The reaction OH* + BuPO3H2 → O2P(OH)Bu* + H2O (BuPO3H2 = butylphosphonic acid) on hydroxylated m-ZrO2(-111), bridging OH coverage 4.5 nm⁻² (cell footprint 1.33 nm²) was studied in r2SCAN+rVV10, where its newly formed Zr-O bond length in the product equals 2.15 angstrom.
The reaction O-Zr(C5H5)(NMe2)2* + H2O + H2O → O-Zr(C5H5)(NMe2)(OH)* + HNMe2 + H2O (co-reactant's ligand exchange; following O-H* + ZrCp(NMe2)3 → O-Zr(C5H5)(NMe2)2* + HNMe2; the grafted Zr is bonded to one O of the surface) on α-cristobalite SiO2(101) with 4.9 single silanols per nm² (1.63 nm² cell) was studied in r2SCAN+rVV10, where its new Zr-O bond length in the product equals 1.93 angstrom.
The reaction ZrCl4 → ZrCl3* + Cl* on OH-terminated amorphous HfO2 (6.7 OH nm⁻²) (cell footprint 1.19 nm²) was studied in r2SCAN+rVV10 (remark: one patch of a glass that a learned potential made), where its newly formed Zr-O bond length in the product equals 2.03 angstrom and its newly formed Cl-Hf bond length in the product equals 2.57 angstrom.